Calculated properties

TaNiP2 in Pnma, free holes / r2SCAN + SOC (remark: The undoped crystal's own electrons and holes change the coefficient by 10 μV/K or more up to 10²¹ per cm³ at 300 K, up to 10²¹ at 600 K and up to 10²¹ at 900 K, and the second set's often at heavier doping and lower temperature too. Those values hang on the overlap, and on giving electrons and holes the same relaxation time. r2SCAN can close a real gap) / highest power factor over relaxation time (300 K): 1.3 ×10¹⁰ W/(m K² s) / highest power factor over relaxation time (600 K): 0.98 ×10¹⁰ W/(m K² s) / highest power factor over relaxation time (900 K): 0.76 ×10¹⁰ W/(m K² s)
Bi4Si3O12(110) covered by rhombohedral LaAlO3(11-20) / r2SCAN+rVV10 with HSE06 band edges (remark: this method missed its lab check) / valence offset (film less substrate): 0.27 eV / conduction offset (film less substrate): 0.87 eV
Eu(OH)I in C2/m / r2SCAN + SOC / orbital moments (spins along [1 0 0.82], Eu): -0.012 μB / orbital moments (spins along [1 0 0.82], I): 0.003 μB / orbital moments (spins along b, Eu): -0.008 μB
Ca3Pu2TiN6 in Cm / r2SCAN / nearest neighbours (Ti–N): 2.04 Å / nearest neighbours (Pu–N): 2.31 Å / nearest neighbours (Ca–N): 2.44 Å
Ca2TiO4 in Pnma, Ti(i) / r2SCAN with HSE06 band edges (remark: further charges may be stable) / emission width at 300 K (electron capture at charge +4): 0.67 eV
La2FeC4 in Ibam / r2SCAN + SOC / orbital moments (spins along b, Fe): 0.059 μB / orbital moments (spins along c, Fe): 0.047 μB
amorphous Co–Zr–B (75 at.% Co, 16 at.% Zr and 9 at.% B) / r2SCAN (remark: a learned potential made the glass; the density missed its lab check) / mean coordination by solid-angle shells: 12.110 / mean bond length by solid-angle shells: 2.567 Å
Pd5Au2Sn in I4/mmm / r2SCAN / field gradient Vzz (Au): 2.65 ×10²¹ V/m² / field gradient's asymmetry (Au): 0.00 / quadrupole coupling size (Au): 35.1 MHz / highest NQR line (Au): 17.5 MHz
amorphous Sb27S73 / r2SCAN+rVV10 / mean coordination: 2.305 / formation energy: -0.103 eV/atom
PdV2O6 in C2/c / r2SCAN / electron polaron mass: 3.7 m_e
CuCr2Se4 in Fd-3m, neutral Cr vacancy, Cr-rich / r2SCAN (remark: ends as Cu on Cr's site, 4.3 Å from a vacancy of Cu) / change of net moment: -4.1 μB
Ba2Pd2Au in C2/m, 197Au Mössbauer spectrum / r2SCAN / quadrupole splitting (Au): 3.23 mm/s / field gradient Vzz (Au): 30.4 ×10²¹ V/m² / field gradient's asymmetry (Au): 0.09